{"formula": "non-crystalline InGaZnO4", "case": "O atom (bonded to 3 In and 1 Ga; 2.95 Å from the defect) at interstitial H (charge -1; as a hydroxyl; nearest metals Ga at 2.5 Å, Ga at 2.7 Å, In at 2.7 Å, Zn at 2.7 Å and Ga at 2.8 Å)", "xc": "LAK on r2SCAN geometries", "remark": "such values missed their lab check; a learned potential made the glass; it may ionize in a larger cell; metals trap two of the electrons, and in HSE06 such forms are almost never as stable as charge +1; includes a lasting rearrangement of the glass", "quadrupole coupling C_Q of ¹⁷O [MHz]": 1.54}